YMgPd2 (Fm-3m) was studied in r²SCAN, where its reflectance dip wavelength equals 410 nm and its reflectance at the dip equals 27 %.
Pd4Si (Cmmm) was studied in r²SCAN, where its ρ × λ (worst axis) equals 16.7 ×10⁻¹⁶ Ω m².
Within r2SCAN+rVV10, C12H12HgI2N2 (P-1) is found to have a distance between the nearest hydrogen and carbon atoms of 1.08 Å, a distance between the nearest nitrogen and carbon atoms of 1.33 Å, a distance between nearest carbon atoms of 1.38 Å, a distance between the nearest nitrogen and mercury atoms of 2.42 Å and a distance between the nearest mercury and iodine atoms of 2.74 Å.
Within r²SCAN, Mn2Ni9As (P4/mmm) (remark: metallic, and in good metals electrons carry most of the heat) is found to have a B/G of 2.10, a longitudinal elastic wave velocity (vl) of 5.92 km/s, a speed of sound (transverse waves) of 3.20 km/s, a Debye sound velocity vD of 3.57 km/s, a Debye temperature (ΘD) of 475 K and a minimum phonon thermal conductivity of 1.4 W/m-K.
CuCoMn4S8 (F-43m) was studied in r²SCAN, where its distance between the nearest cobalt and sulfur atoms equals 2.23 Å, its distance between the nearest copper and sulfur atoms equals 2.25 Å and its distance between the nearest manganese and sulfur atoms equals 2.41 Å.
Ba2LaPuO6 (P2_1/c) was studied in r2SCAN+U, where its maximum sphere-projected spin moment equals 2.80 μB and its energy of the lowest competing magnetic order relative to the lowest altermagnetic order equals -1.9 meV per magnetic atom.
Within r2SCAN+U, CrP2O7 (C2/c) is found to have an average partial charge on chromium by Bader partitioning of 2.20 e, an average partial charge on phosphorus by Bader partitioning of 3.89 e and an average partial charge on oxygen by Bader partitioning of -1.43 e.
Within r²SCAN, Ba2AgZn2Al (Ibam) is found to have an intraband plasma frequency of 3.11 eV, a vF,rms of 4.38 ×10⁵ m/s, a figure of merit ρ0λ of 23.5 ×10⁻¹⁶ Ω m², a minimum plasma frequency of 1.67 eV, a largest principal plasma frequency of 3.70 eV and a ρ × λ (best axis) of 17.2 ×10⁻¹⁶ Ω m².